## encounter complex in the gas-phase protolytic reaction of Rh(OH)2F4 with H2O yielding Rh(OH)3F3 and HF, S = 3/2
PBE0-D3(BJ)//ωB97X-D3(BJ) results
remark: not checked against measurements
H_rel (298 K, separated reactants as zero): -50.3 kJ/mol

## the reactant complex of the gas-phase ligand exchange Co(CH2CHCH2)(CO)3 + AlH(CH3)2 → CoH(CO)3 + Al(CH2CHCH2)(CH3)2, singlet
r²SCAN-D4//ωB97X-D3(BJ) results
remark: not checked against measurements
H_rel (298 K, separated reactants as zero): -28.3 kJ/mol

## pre-abstraction complex for Nb(CH3O)5 + NH2 → Nb(CH3O)4(HCHO) + NH3 (gas phase), spin doublet
PW6B95-D3(BJ)//ωB97X-D3(BJ) results
remark: not checked against measurements
H_rel (298 K, separated reactants as zero): -47.8 kJ/mol

## an intermediate of the gas-phase oxidative addition Pt(acac)2 + CH4 → PtH(acac)2(CH3), singlet, with both the old and the new bonds; acac: acetylacetonate
r²SCAN-D4//ωB97X-D3(BJ) results
remark: not checked against measurements
H_rel (298 K, separated reactants as zero): 152.9 kJ/mol

## reactant complex of the gas-phase reaction Hf(CH3)2Cp2 + Si(OH)3(Si(OH)3) → Hf(Si(OH)3)(CH3)Cp2 + Si(OH)3(CH3), singlet; second reactant: a molecular model of an oxygen vacancy, which is an Si-Si bond; surface modeled: silica
r²SCAN-D4//ωB97X-D3(BJ) results
remark: not checked against measurements
H_rel (298 K, separated reactants as zero): -27.6 kJ/mol

## reactant complex of the gas-phase abstraction Co(acac)2 + OH → Co(CH3C(O)CHC(CH2)O)(acac) + H2O, quintet; acac: acetylacetonate
r²SCAN-D4//ωB97X-D3(BJ) results
remark: not checked against measurements
H_rel (298 K, separated reactants as zero): -82.8 kJ/mol

## intermediate in the gas-phase formation of Ta(CH3)Cl4 and Ga(CH3)2Cl from TaCl5 and Ga(CH3)3 via ligand exchange, singlet state, old and new bonds both present
PBE0-D3(BJ)//ωB97X-D3(BJ) results
remark: not checked against measurements
H_rel (298 K, separated reactants as zero): -49.8 kJ/mol

## intermediate of the gas-phase ligand exchange Ir(hfac)(CO)2 + BH3 → IrH(CO)2 + BH2OC(CF3)(CHC(CF3)(O)), singlet, with both the old and the new bonds; hfac: hexafluoroacetylacetonate
r²SCAN-D4//ωB97X-D3(BJ) results
remark: not checked against measurements
H_rel (298 K, separated reactants as zero): -61.8 kJ/mol